Simulation summary

We ran r2SCAN with semicore states on a Ga atom (bonded to 4 O at 1.82 to 2.00 Å) in a-In–Ga–Zn–O with cation ratio In:Ga:Zn = 2:2:1 (defect-free, quenched sample 5) (remark: such values missed their lab check; a learned potential made the glass) and found that its quadrupole coupling C_Q of ⁷¹Ga is 27.0 MHz. We ran LAK on r2SCAN geometries on a Ga atom (bonded to 4 O; 3.50 Å from the defect) at an O vacancy (charge +2; the missing O was bonded to 1 In and 2 Ga; nearest metals Ga at 1.9 Å, Ga at 2.2 Å, In at 2.7 Å, Ga at 3.2 Å and Zn at 3.5 Å) in a-InGaZnO4 (low density, 5.24 g/cc) (remark: such values missed their lab check; a learned potential made the glass; the sign means little, as η is near 1) and found that its quadrupole coupling C_Q of ⁷¹Ga is -26.3 MHz. We ran HSE06 on r2SCAN geometries on a Ga atom (with a share of the trapped electrons; neighbours O at 1.89, 1.98 and 2.05 Å; nearest metal Ga at 2.48 Å; 1.66 Å from the defect) at an O vacancy holding one H (charge -1; as H on metal; the missing O was bonded to 3 Ga; nearest metals Ga at 1.5 Å, Ga at 1.7 Å, Ga at 2.1 Å, Ga at 3.2 Å and Ga at 3.4 Å) in amorphous Ga-Zn oxide (Ga:Zn = 5:1) (remark: such values missed their lab check; a learned potential made the glass; metals trap two of the electrons, and in HSE06 such forms are almost never as stable as charge +1) and found that its quadrupole coupling C_Q of ⁷¹Ga is -38.7 MHz and its field-gradient asymmetry η is 0.37. We ran LAK on r2SCAN geometries on a Ga atom (bonded to 5 O; 3.24 Å from the defect) at an O vacancy holding one H (charge -1; as H on metal; the missing O was bonded to 4 Ga; nearest metals Ga at 1.2 Å, Ga at 1.5 Å, Ga at 3.2 Å, Ga at 3.4 Å and Ga at 3.4 Å) in amorphous Ga2O3 (remark: such values missed their lab check; a learned potential made the glass; metals trap two of the electrons, and in HSE06 such forms are almost never as stable as charge +1) and found that its quadrupole coupling C_Q of ⁷¹Ga is 18.9 MHz. We ran DFT-r2SCAN on a Ga atom (bonded to 4 O; 3.70 Å from the defect) at an O vacancy (charge 0; the missing O was bonded to 2 In and 2 Ga; nearest metals In at 1.9 Å, Ga at 2.2 Å, In at 2.3 Å, Ga at 2.4 Å and In at 2.9 Å) in a-In–Ga–Zn–O with cation ratio In:Ga:Zn = 3:2:1 (remark: such values missed their lab check; a learned potential made the glass) and found that its quadrupole coupling C_Q of ⁷¹Ga is 23.5 MHz and its field-gradient asymmetry η is 0.43. When a Ga atom (bonded to 4 O at 1.82 to 1.91 Å) (the lower in coupling of 2 such) in a-In–Ga–Zn–O with cation ratio In:Ga:Zn = 2:1:1 (defect-free, quenched sample 1) is calculated with LAK on r2SCAN geometries (remark: such values missed their lab check; a learned potential made the glass), the quadrupole coupling C_Q of ⁷¹Ga is 19.6 MHz. We ran LAK on r2SCAN geometries on a Ga atom (bonded to 4 O at 1.80 to 1.86 Å) in a-In–Ga–Zn–O with cation ratio In:Ga:Zn = 1:3:2 (defect-free, quenched sample 5) (remark: such values missed their lab check; a learned potential made the glass) and found that its quadrupole coupling C_Q of ⁷¹Ga is -13.5 MHz. We ran DFT-r2SCAN on a Ga atom (neighbours O at 1.81, 1.82 and 1.84 Å; H at 1.67 Å; nearest metal In at 3.12 Å; 1.66 Å from the defect) at an O vacancy holding two H (charge +2; as one H on metal and a hydroxyl; the missing O was bonded to 2 In and 1 Ga; nearest metals Ga at 1.7 Å, In at 2.1 Å, Zn at 3.2 Å, In at 3.3 Å and Zn at 3.4 Å) in a-In–Ga–Zn–O with cation ratio In:Ga:Zn = 5:1:6 (remark: such values missed their lab check; a learned potential made the glass) and found that its quadrupole coupling C_Q of ⁷¹Ga is 16.6 MHz and its field-gradient asymmetry η is 0.63. When a Ga atom (bonded to 4 O; 3.43 Å from the defect) at an O vacancy (charge 0; the missing O was bonded to 1 Ga and 2 Zn; nearest metals Ga at 1.6 Å, Zn at 1.7 Å, Zn at 1.8 Å, In at 3.0 Å and Ga at 3.4 Å) in a-In–Ga–Zn–O with cation ratio In:Ga:Zn = 5:1:3 is calculated with LAK on r2SCAN geometries (remark: such values missed their lab check; a learned potential made the glass), the quadrupole coupling C_Q of ⁷¹Ga is -10.7 MHz. We ran HSE06 on r2SCAN geometries on a Ga atom (bonded to 4 O at 1.83 to 1.91 Å) in a-In–Ga–Zn–O with cation ratio In:Ga:Zn = 1:2:1 (defect-free, quenched sample 4) (remark: such values missed their lab check; a learned potential made the glass) and found that its quadrupole coupling C_Q of ⁷¹Ga is -18.4 MHz. We ran r2SCAN with semicore states on a Ga atom (bonded to 5 O at 1.85 to 2.23 Å) in a-In–Ga–Zn–O with cation ratio In:Ga:Zn = 4:2:3 (defect-free, quenched sample 6) (remark: such values missed their lab check; a learned potential made the glass; the sign means little, as η is near 1) and found that its quadrupole coupling C_Q of ⁷¹Ga is 11.5 MHz. We ran DFT-r2SCAN on a Ga atom (bonded to 4 O at 1.83 to 1.93 Å) in a-In–Ga–Zn–O with cation ratio In:Ga:Zn = 2:3:1 (defect-free, quenched sample 2) (remark: such values missed their lab check; a learned potential made the glass) and found that its quadrupole coupling C_Q of ⁷¹Ga is -24.6 MHz and its field-gradient asymmetry η is 0.49. We ran HSE06 on r2SCAN geometries on a Ga atom (bonded to 4 O; 2.44 Å from the defect) at an O vacancy holding one H (charge -1; as H on metal; the missing O was bonded to 2 Ga and 2 Zn; nearest metals Ga at 1.1 Å, Ga at 1.7 Å, Zn at 2.5 Å, Ga at 3.2 Å and Zn at 3.4 Å) in amorphous gallium-zinc oxide (2:1 Ga:Zn) (remark: such values missed their lab check; a learned potential made the glass; metals trap two of the electrons, and in HSE06 such forms are almost never as stable as charge +1; includes a lasting rearrangement of the glass) and found that its quadrupole coupling C_Q of ⁷¹Ga is 22.0 MHz. We ran HSE06 on r2SCAN geometries on a Ga atom (bonded to 5 O at 1.86 to 2.09 Å) in amorphous indium-gallium oxide (1:5 In:Ga) (defect-free, quenched sample 1) (remark: such values missed their lab check; a learned potential made the glass) and found that its quadrupole coupling C_Q of ⁷¹Ga is 20.1 MHz. When a Ga atom (bonded to 5 O; 3.48 Å from the defect) at an O vacancy (charge 0; the missing O was bonded to 3 Ga; nearest metals Ga at 1.5 Å, Ga at 1.7 Å, Ga at 2.7 Å, Zn at 3.1 Å and Zn at 3.2 Å) in amorphous gallium-zinc oxide (1:1 Ga:Zn) is calculated with DFT-r2SCAN (remark: such values missed their lab check; a learned potential made the glass), the quadrupole coupling C_Q of ⁷¹Ga is 16.8 MHz and the field-gradient asymmetry η is 0.29. We ran DFT-r2SCAN on a Ga atom (bonded to 4 O at 1.84 to 1.88 Å) in amorphous In-Ga oxide (In:Ga = 1:2) (defect-free, quenched sample 1) (remark: such values missed their lab check; a learned potential made the glass) and found that its quadrupole coupling C_Q of ⁷¹Ga is -16.0 MHz and its field-gradient asymmetry η is 0.82. When a Ga atom (bonded to 5 O at 1.86 to 2.13 Å) (the higher in coupling of 2 such) in a-In–Ga–Zn–O with cation ratio In:Ga:Zn = 4:1:1 (defect-free, quenched sample 4) is calculated with LAK on r2SCAN geometries (remark: such values missed their lab check; a learned potential made the glass; the sign means little, as η is near 1), the quadrupole coupling C_Q of ⁷¹Ga is 9.3 MHz. We ran HSE06 on r2SCAN geometries on a Ga atom (neighbours O at 1.83, 1.86 and 1.93 Å; H at 1.58 Å; nearest metal Zn at 2.98 Å; 1.58 Å from the defect) at interstitial H (charge -1; as H on metal; nearest metals Ga at 1.6 Å, In at 2.2 Å, Zn at 3.2 Å, Zn at 3.3 Å and Zn at 3.3 Å) in amorphous In-Ga-Zn oxide (In:Ga:Zn = 3:1:2) (remark: such values missed their lab check; a learned potential made the glass; usually not the lowest form at this charge) and found that its quadrupole coupling C_Q of ⁷¹Ga is -21.5 MHz and its field-gradient asymmetry η is 0.81. We ran LAK on r2SCAN geometries on a Ga atom (bonded to 4 O; 3.97 Å from the defect) (the higher in coupling of 2 such) at an O vacancy holding one H (charge -1; as H on metal; the missing O was bonded to 4 Zn; nearest metals Zn at 1.5 Å, Zn at 1.7 Å, In at 2.1 Å, Zn at 2.7 Å and Zn at 3.3 Å) in a-In–Ga–Zn–O with cation ratio In:Ga:Zn = 1:1:4 (remark: such values missed their lab check; a learned potential made the glass; it may ionize in a larger cell; metals trap two of the electrons, and in HSE06 such forms are almost never as stable as charge +1) and found that its quadrupole coupling C_Q of ⁷¹Ga is 15.2 MHz. When a Ga atom (bonded to 4 O at 1.81 to 1.86 Å) in a-In–Ga–Zn–O with cation ratio In:Ga:Zn = 1:1:2 (defect-free, quenched sample 2) is calculated with r2SCAN with semicore states (remark: such values missed their lab check; a learned potential made the glass), the quadrupole coupling C_Q of ⁷¹Ga is 13.6 MHz. We ran DFT-r2SCAN on a Ga atom (bonded to 4 O; 2.48 Å from the defect) at an O vacancy holding two H (charge 0; as two H on metals; the missing O was bonded to 1 In, 1 Ga and 2 Zn; nearest metals Ga at 1.8 Å, Zn at 1.8 Å, Zn at 2.5 Å, In at 2.9 Å and Zn at 3.5 Å) in amorphous In-Ga-Zn oxide (In:Ga:Zn = 1:3:6) (remark: such values missed their lab check; a learned potential made the glass; includes a lasting rearrangement of the glass; the sign means little, as η is near 1) and found that its quadrupole coupling C_Q of ⁷¹Ga is -16.8 MHz and its field-gradient asymmetry η is 0.93. When a Ga atom (with a share of the trapped electrons; neighbours O at 1.88, 1.91 and 1.95 Å; nearest metal Ga at 2.56 Å; 1.7 Å from the defect) at an O vacancy (charge 0; the missing O was bonded to 1 In and 2 Ga; nearest metals Ga at 1.7 Å, Ga at 1.7 Å, In at 2.5 Å, In at 2.9 Å and Ga at 3.2 Å) in amorphous In-Ga oxide (In:Ga = 1:1) is calculated with DFT-r2SCAN (remark: such values missed their lab check; a learned potential made the glass), the quadrupole coupling C_Q of ⁷¹Ga is 19.0 MHz and the field-gradient asymmetry η is 0.72.